Computed values

formula, space group, method, theoretical density [g/cm3], ΔE vs. competing phases [meV per atom], atomization energy per atom [eV per atom], DOS at E_F [per eV per atom]
Ga3Au5Ba, Cmcm, r2SCAN, 11.71, 26, 3.50, 0.34